Simulation summary

formula  case  method  remark  result
Si$_{40}$C$_{44}$H$_{60}$ model of a-SiC:H at 42 at% H  reaction Si-C + H2O → Si-OH + H-C of one molecule with one Si-C bond, attack at Si in 4-fold C coordination, breaking a typical 1.88 Å bond to C, which has 2 H and 2 Si nearest neighbors and bond angles of 107°, 108° and 111° with that bond  r²SCAN on r²SCAN+rVV10 geometries  the same calculation in r2SCAN+rVV10 missed its lab check on reaction energies; the glass is a bond-switching model  reaction energy (from the free gas and the empty glass, negative if favourable) 0.67 eV
BH$_2$Cl(ads) → BHCl(ads) + H(ads) on the Cu(111) surface  -  RPBE//rev-vdW-DF2  not checked against measurements  reaction energy (each species adsorbed separately) 0.20 eV
methylated amorphous SiO2 (a model of SiOCH), with 2.8 Si-CH3 and 1.4 OH per nm²  reaction Ru(chd)(CO)3 → Ru(chd)(CO)2* + CO (Ru(chd)(CO)3 = tricarbonyl(1,3-cyclohexadiene)ruthenium) at a full inhibitor layer of (dimethylamino)trimethylsilane (bound by SiMe3(NMe2) + H* → SiC3H9* + C2H7N; 0.7 per nm²), 1.45 nm² cell  optB88-vdW//r²SCAN+rVV10  not checked against measurements; a product has no bond to the surface, and might desorb; one patch of a glass that a learned potential made; the slab may have a lower form  reaction energy (from the separated reactants to the adsorbed products) 0.79 eV; reaction energy (from the separated reactants to the separated products) 1.08 eV
H-Si(110) surface with each top Si atom singly terminated  etch step (*Si)(*SiH)SiCl2 → the surface without it + SiCl2(g) (SiCl2 leaving; once the site has reacted with 1 HCl), lateral cell size: 1.25 nm²  HSE06-D3(BJ)//r²SCAN+rVV10  r2SCAN+rVV10 missed its lab check on desorption  reaction energy (to the separated products) 1.77 eV; desorption energy of the gaseous product 0.57 eV
clean W(110)  reaction C2F3O* → CF3* + CO* at a full inhibitor layer of CF3COOH (bound by CF3COOH → C2OF3* + O* + ½ H2; 3.4 per nm²), 1.48 nm² periodic slab model  rev-vdW-DF2//r²SCAN+rVV10  r2SCAN+rVV10 missed its lab check on layers' densities and losses; the products may lie far above their lowest places  reaction energy (to the adsorbed products) 1.15 eV
the reaction Pt(CH3)2(CO)2* → Pt(CH3)2(CO)* + CO* on Si-terminated PtSi(011) (axes b < a < c)  -  optB88-vdW//rev-vdW-DF2  this method puts whole depositions too far uphill  reaction energy (each species adsorbed separately) 0.14 eV
bare Mo(110)  reaction Ru(tmm)(CO)3 → C7H5O3Ru* + H* (by C-H scission; Ru(tmm)(CO)3 = tricarbonyl(trimethylenemethane)ruthenium) at a full inhibitor layer of acetic acid (bound by AcOH → C2H3O* + O* + ½ H2; 3.9 per nm²), less one molecule per cell,, 1.54 nm² cell  optB88-vdW//r²SCAN+rVV10  not checked against measurements; no path to this product was searched  reaction energy (from the separated reactants to the adsorbed products) -0.43 eV
amorphous SiN:H containing 20 at.% hydrogen (modeled as Si$_{44}$N$_{62}$H$_{26}$)  reaction Si-H + H2S → Si-SH + H2 of one molecule with one Si-H bond, minimum from a search over such bonds  r²SCAN+rVV10  this method missed its lab check on reaction energies; the glass is a bond-switching model  reaction energy (from the free gas and the empty glass, with the by-product removed to the gas, negative if favourable) -0.95 eV
fragmentation of Rh(211)-bound SiHOC(CF$_3$)(CHC(CF$_3$)(O)) into SiH and hexafluoroacetylacetonate (hfac) adsorbates  hfac: hexafluoroacetylacetonate  RPBE//rev-vdW-DF2  not checked against measurements  reaction energy (each species adsorbed separately) -0.09 eV
reaction SiO* → O* + Si* on Si-terminated tetragonal MoSi2(112) precovered with 14.5 O per nm²  periodic surface cell of 1.24 square nanometres  RPBE//rev-vdW-DF2  not checked against measurements; the surface itself rearranges; the layer rearranges into a higher form than its reference, and a lower one may exist; the layer has a lower arrangement that the search missed; may include a further rebuilding of the surface  reaction energy (each species adsorbed separately) 1.18 eV
hydroxylated m-ZrO$_2$(-111) with 4.5 × 10¹⁴ bridging OH/cm²  reaction O-H* + Ru(EtCp)2 → O-Ru(EtCp)* + EtCpH (Ru(EtCp)2 = bis(ethylcyclopentadienyl)ruthenium) at a full inhibitor layer of butanethiol (bound by BuSH + OH* → C4H9S* + H2O; 3.0 per nm²), 1.33 nm² periodic slab model  HSE06-D3(BJ)//r²SCAN+rVV10  not checked against measurements; other bonds change too  reaction energy (from the separated reactants to the adsorbed products) 0.46 eV; reaction energy (from the separated reactants to the separated products) 1.15 eV
reaction NiCp(NO)* → Ni(Cp)* + NO* on Ni(111)  -  rev-vdW-DF2  this method puts whole depositions too far uphill  reaction energy (each species adsorbed separately) -0.26 eV